First-principles data

When Bi<sub>2</sub>CrMnO<sub>6</sub> (C2/c) is calculated with PBE+U, the magnetic moment per atom is 0.7 μB per atom.